| compound | space group | functional | remark | result |
|---|---|---|---|---|
| Sr2ErCu2GaO7 | Ima2 | DFT (r2SCAN) | - | elastic constant (C44) 70.8 GPa; elastic constant (C55) 49.5 GPa; elastic constant (C66) 51.8 GPa |
| BaZnInBi2 | C2/m | r2SCAN+rVV10 | elastically unstable | elastic constant (C46) 3.5 GPa |
| TaAsTe | Immm | DFT (r2SCAN) | - | elastic constant (C44) 54.5 GPa; elastic constant (C55) 88.5 GPa; elastic constant (C66) 60.1 GPa |
| La3Cu2Ag4 | C2/m | DFT (r2SCAN) | - | elastic constant (C46) 3.8 GPa |
| Y3Cu2 | Cmmm | DFT (r2SCAN) | - | elastic constant (C11) 92.3 GPa; elastic constant (C12) 47.5 GPa; elastic constant (C13) 47.6 GPa; elastic constant (C22) 82.1 GPa; elastic constant (C23) 43.2 GPa; elastic constant (C33) 81.7 GPa |
| La3CoAg2 | Cmmm | DFT (r2SCAN) | - | elastic constant (C44) 16.4 GPa; elastic constant (C55) 16.8 GPa; elastic constant (C66) 18.4 GPa |
| Sr2Al7 | P-3m1 | DFT (r2SCAN) | - | elastic constant (C11) 103 GPa; elastic constant (C12) 27.9 GPa; elastic constant (C13) 31.5 GPa; elastic constant (C33) 126 GPa; elastic constant (C44) 36.7 GPa; elastic constant (C14) 2.3 GPa |
| BaCaBi | I4/mmm | r2SCAN+rVV10 | - | elastic constant (C11) 56.0 GPa; elastic constant (C12) 21.3 GPa; elastic constant (C13) 11.8 GPa; elastic constant (C33) 67.7 GPa; elastic constant (C44) 16.3 GPa; elastic constant (C66) 34.4 GPa |
| KAt | Fm-3m | r2SCAN+rVV10 | - | elastic constant (C11) 32.7 GPa; elastic constant (C12) 2.6 GPa; elastic constant (C44) 3.2 GPa |
| NbAuGaAl | Pmmm | DFT (r2SCAN) | - | elastic constant (C11) 232 GPa; elastic constant (C12) 111 GPa; elastic constant (C13) 101 GPa; elastic constant (C22) 243 GPa; elastic constant (C23) 131 GPa; elastic constant (C33) 232 GPa |
| CaZnMn3Si5O15 | P-1 | r2SCAN+U | - | elastic constant (C44) 60.3 GPa; elastic constant (C55) 50.1 GPa; elastic constant (C66) 44.0 GPa; elastic constant (C14) -1.7 GPa; elastic constant (C15) 1.1 GPa; elastic constant (C16) 4.9 GPa |
| Rh2Ga9 | Pc | DFT (r2SCAN) | - | elastic constant (C44) 60.2 GPa; elastic constant (C55) 38.2 GPa; elastic constant (C66) 56.7 GPa; elastic constant (C15) -13.4 GPa; elastic constant (C25) 1.6 GPa; elastic constant (C35) -11.2 GPa |
| C10H10BrClN2OS | P-1 | r2SCAN+rVV10 | - | elastic constant (C44) 3.5 GPa; elastic constant (C55) 5.3 GPa; elastic constant (C66) 7.1 GPa; elastic constant (C14) 0.1 GPa; elastic constant (C15) 0.9 GPa; elastic constant (C16) 0.7 GPa |
| HgTeO3 | P-1 | DFT (r2SCAN) | - | elastic constant (C44) 11.8 GPa; elastic constant (C55) 13.5 GPa; elastic constant (C66) 27.0 GPa; elastic constant (C14) 4.7 GPa; elastic constant (C15) 9.9 GPa; elastic constant (C16) -3.5 GPa |
| AgPS4 | P-1 | r2SCAN+rVV10 | - | elastic constant (C11) 23.0 GPa; elastic constant (C12) 11.3 GPa; elastic constant (C13) 12.8 GPa; elastic constant (C22) 32.8 GPa; elastic constant (C23) 19.0 GPa; elastic constant (C33) 29.1 GPa |
| FrOCN | Ima2 | DFT (r2SCAN) | - | elastic constant (C11) 29.9 GPa; elastic constant (C12) 12.6 GPa; elastic constant (C13) 12.2 GPa; elastic constant (C22) 26.3 GPa; elastic constant (C23) 14.2 GPa; elastic constant (C33) 26.6 GPa |
| Ba2Ca2Bi3 | C2/m | r2SCAN+rVV10 | - | elastic constant (C46) 0.3 GPa |
| Y2NiCu3 | Pmm2 | DFT (r2SCAN) | - | elastic constant (C44) 11.9 GPa; elastic constant (C55) 24.1 GPa; elastic constant (C66) 23.0 GPa |
| Na3FeO3 | P2_1/c | r2SCAN+U | - | elastic constant (C46) -4.5 GPa |
| LaCo8P5 | Pmmn | DFT (r2SCAN) | - | elastic constant (C11) 296 GPa; elastic constant (C12) 121 GPa; elastic constant (C13) 108 GPa; elastic constant (C22) 281 GPa; elastic constant (C23) 136 GPa; elastic constant (C33) 354 GPa |
| Sr16V8O31 | P1 | r2SCAN+U | - | elastic constant (C45) -0.2 GPa; elastic constant (C46) -6.1 GPa; elastic constant (C56) -1.8 GPa |
| Sc5PtCu4 | P4/mmm | DFT (r2SCAN) | - | elastic constant (C11) 151 GPa; elastic constant (C12) 83.8 GPa; elastic constant (C13) 77.4 GPa; elastic constant (C33) 158 GPa; elastic constant (C44) 51.7 GPa; elastic constant (C66) 53.4 GPa |
| V6FeRh | Cmmm | DFT (r2SCAN) | - | elastic constant (C44) 125 GPa; elastic constant (C55) 59.6 GPa; elastic constant (C66) 55.2 GPa |
| PdGa2 | Fm-3m | DFT (r2SCAN) | - | elastic constant (C11) 128 GPa; elastic constant (C12) 103 GPa; elastic constant (C44) 25.6 GPa |